{"formula": "Lu₂MgCrO₆", "sg": "No. 2", "xc": "r²SCAN+U shifted to the HSE06 gap", "index of refraction at 589 nm for light polarized 41° from the c-axis": 2.08, "refractive index at 589 nm in a direction 40° from the b axis": 2.25, "index of refraction at 589 nm along a principal axis tilted 47° from a": 2.38}
{"formula": "BaYCo₄O₇", "sg": "No. 36", "xc": "r²SCAN+U shifted to the HSE06 gap", "refractive index n along [100] at λ = 589 nm": 2.21, "index of refraction for b-polarized light (589 nm)": 2.24, "refractive index at 589 nm for light polarized along c": 2.28}
{"formula": "SrNi2(AsO4)2·2H2O", "sg": "C2/m", "xc": "r²SCAN+U shifted to the HSE06 gap", "index of refraction for b-polarized light (589 nm)": 1.77, "index of refraction at 589 nm along a principal axis tilted 27° from a": 1.78, "index of refraction at 589 nm for light polarized 52° from the c-axis": 1.81}
{"formula": "Y₂Ag₂SeS₃", "sg": "No. 8", "xc": "r²SCAN shifted to the HSE06 gap", "principal refractive index at 589 nm (axis nearly normal to the ab plane)": 2.79, "index of refraction for b-polarized light (589 nm)": 2.85, "index of refraction at 589 nm along a principal axis tilted 6° from a": 2.88}
{"formula": "Na₂BaMg(PO₄)₂", "sg": "No. 147", "xc": "r²SCAN shifted to the HSE06 gap", "n_o(589 nm)": 1.64, "refractive index at 589 nm for light polarized along c": 1.66}
{"formula": "CaLaCrWO₆", "sg": "No. 7", "xc": "r²SCAN+U shifted to the HSE06 gap", "index of refraction at 589 nm for light polarized perpendicular to the ab-plane": 2.01, "refractive index n along [100] at λ = 589 nm": 2.23, "index of refraction for b-polarized light (589 nm)": 2.24}
{"formula": "Rb2IF5", "sg": "P-1", "xc": "r²SCAN shifted to the HSE06 gap", "index of refraction at 589 nm along a principal axis tilted 39° from a": 1.42, "index of refraction at 589 nm along a principal axis tilted 51° from a": 1.61, "refractive index at 589 nm in a direction 35° from the b axis": 1.62}
{"formula": "C6H10N8O5", "sg": "P-1", "xc": "r²SCAN+rVV10 shifted to the HSE06 gap", "index of refraction at 589 nm approximately perpendicular to the bc-plane": 1.48, "index of refraction at 589 nm for light polarized 14° from the c-axis": 1.86, "refractive index at 589 nm in a direction 18° from the b axis": 1.89}
{"formula": "TiWO₄", "sg": "No. 65", "xc": "r²SCAN+U shifted to the HSE06 gap", "refractive index n along [100] at λ = 589 nm": 2.65, "index of refraction for b-polarized light (589 nm)": 1.57, "refractive index at 589 nm for light polarized along c": 2.59}
{"formula": "PbTh(PO₄)₂", "sg": "No. 2", "xc": "r²SCAN shifted to the HSE06 gap with spin–orbit coupling", "index of refraction at 589 nm for light polarized 37° from the c-axis": 1.88, "refractive index at 589 nm in a direction 39° from the b axis": 1.89, "index of refraction at 589 nm along a principal axis tilted 6° from a": 1.92}
{"formula": "PbCeAg₂Cl₈", "sg": "No. 10", "xc": "r²SCAN+rVV10 shifted to the HSE06 gap", "index of refraction at 589 nm along a principal axis tilted 45° from a": 1.54, "index of refraction for b-polarized light (589 nm)": 2.13, "index of refraction at 589 nm for light polarized 43° from the c-axis": 2.86}
{"formula": "Tl6ICl5", "sg": "C2/m", "xc": "r²SCAN+rVV10 shifted to the HSE06 gap", "refractive index n along [100] at λ = 589 nm": 2.29, "index of refraction at 589 nm for light polarized perpendicular to the ab-plane": 2.31, "index of refraction for b-polarized light (589 nm)": 2.31}
{"formula": "Ca₃PbTe₄", "sg": "No. 47", "xc": "r²SCAN shifted to the HSE06 gap with spin–orbit coupling", "refractive index n along [100] at λ = 589 nm": 3.39, "index of refraction for b-polarized light (589 nm)": 3.96, "refractive index at 589 nm for light polarized along c": 3.28}
{"formula": "BiTeSe", "sg": "No. 12", "xc": "r²SCAN+rVV10 shifted to the HSE06 gap", "index of refraction at 589 nm along a principal axis tilted 21° from a": 4.70, "index of refraction for b-polarized light (589 nm)": 4.83, "index of refraction at 589 nm for light polarized 54° from the c-axis": 5.06}
{"formula": "Ra₂H₂Po", "sg": "No. 139", "xc": "r²SCAN shifted to the HSE06 gap with spin–orbit coupling", "n_o(589 nm)": 2.66, "refractive index at 589 nm for light polarized along c": 2.71}
{"formula": "Mn₂OF₃", "sg": "No. 63", "xc": "r²SCAN+U shifted to the HSE06 gap", "refractive index n along [100] at λ = 589 nm": 3.45, "index of refraction for b-polarized light (589 nm)": 4.26, "refractive index at 589 nm for light polarized along c": 5.11}
{"formula": "Sr4N2BrCl", "sg": "P2/m", "xc": "r²SCAN shifted to the HSE06 gap", "refractive index n along [100] at λ = 589 nm": 2.18, "index of refraction for b-polarized light (589 nm)": 2.18, "index of refraction at 589 nm for light polarized perpendicular to the ab-plane": 2.19}
{"formula": "Cs₂TiTe₃", "sg": "No. 63", "xc": "r²SCAN+rVV10 shifted to the HSE06 gap", "refractive index n along [100] at λ = 589 nm": 2.75, "index of refraction for b-polarized light (589 nm)": 3.05, "refractive index at 589 nm for light polarized along c": 2.64}
{"formula": "RbNaIn₂Br₄", "sg": "No. 10", "xc": "r²SCAN+rVV10 shifted to the HSE06 gap", "index of refraction for b-polarized light (589 nm)": 2.06, "index of refraction at 589 nm along a principal axis tilted 7° from a": 2.06, "principal refractive index at 589 nm (axis nearly normal to the ab plane)": 2.09}
{"formula": "KCeCuTe3", "sg": "Cmcm", "xc": "r²SCAN+rVV10 shifted to the HSE06 gap", "refractive index n along [100] at λ = 589 nm": 3.77, "index of refraction for b-polarized light (589 nm)": 3.01, "refractive index at 589 nm for light polarized along c": 3.49}
{"formula": "Sr₂MgN₂", "sg": "No. 72", "xc": "r²SCAN shifted to the HSE06 gap", "refractive index n along [100] at λ = 589 nm": 2.53, "index of refraction for b-polarized light (589 nm)": 2.43, "refractive index at 589 nm for light polarized along c": 2.73}
{"formula": "Rb2ThS3", "sg": "C2/m", "xc": "r²SCAN+rVV10 shifted to the HSE06 gap", "index of refraction at 589 nm for light polarized perpendicular to the ab-plane": 2.11, "index of refraction for b-polarized light (589 nm)": 2.19, "refractive index n along [100] at λ = 589 nm": 2.19}
{"formula": "AgBiOSe", "sg": "No. 129", "xc": "r²SCAN shifted to the HSE06 gap with spin–orbit coupling", "n_o(589 nm)": 4.04, "refractive index at 589 nm for light polarized along c": 4.28}
{"formula": "CdRuO₄", "sg": "No. 13", "xc": "r²SCAN shifted to the HSE06 gap", "refractive index at 589 nm in a direction 6° from the b axis": 2.68, "index of refraction at 589 nm along a principal axis tilted 4° from a": 2.81, "principal refractive index at 589 nm (axis nearly normal to the ab plane)": 4.33}
{"formula": "Ga₂Te₃", "sg": "No. 9", "xc": "r²SCAN+rVV10 shifted to the HSE06 gap", "index of refraction at 589 nm approximately perpendicular to the bc-plane": 3.79, "index of refraction for b-polarized light (589 nm)": 3.82, "index of refraction at 589 nm for light polarized 7° from the c-axis": 4.24}
{"formula": "InSb2Se4Br", "sg": "C2/m", "xc": "r²SCAN+rVV10 shifted to the HSE06 gap", "index of refraction at 589 nm for light polarized 3° from the c-axis": 3.67, "index of refraction at 589 nm approximately perpendicular to the bc-plane": 4.65, "index of refraction for b-polarized light (589 nm)": 5.11}
{"formula": "InTiF5", "sg": "Immm", "xc": "r²SCAN+U shifted to the HSE06 gap", "refractive index n along [100] at λ = 589 nm": 1.75, "index of refraction for b-polarized light (589 nm)": 1.85, "refractive index at 589 nm for light polarized along c": 1.74}
{"formula": "La₂N₂Te", "sg": "No. 15", "xc": "r²SCAN shifted to the HSE06 gap", "index of refraction at 589 nm approximately perpendicular to the bc-plane": 3.20, "index of refraction at 589 nm for light polarized 7° from the c-axis": 3.47, "index of refraction for b-polarized light (589 nm)": 3.51}
{"formula": "KTaSi3O9", "sg": "P-6c2", "xc": "r²SCAN shifted to the HSE06 gap", "n_o(589 nm)": 1.66, "refractive index at 589 nm for light polarized along c": 1.69}
{"formula": "SrSiAs2", "sg": "I-42d", "xc": "r²SCAN+rVV10 shifted to the HSE06 gap", "n_o(589 nm)": 3.66, "refractive index at 589 nm for light polarized along c": 3.38}
{"formula": "Ba₂CaPbSe₄", "sg": "No. 10", "xc": "r²SCAN shifted to the HSE06 gap with spin–orbit coupling", "index of refraction at 589 nm along a principal axis tilted 8° from a": 2.75, "principal refractive index at 589 nm (axis nearly normal to the ab plane)": 2.82, "index of refraction for b-polarized light (589 nm)": 2.86}
{"formula": "Sr2SnSe4", "sg": "Ama2", "xc": "r²SCAN+rVV10 shifted to the HSE06 gap", "refractive index n along [100] at λ = 589 nm": 2.61, "index of refraction for b-polarized light (589 nm)": 2.57, "refractive index at 589 nm for light polarized along c": 2.67}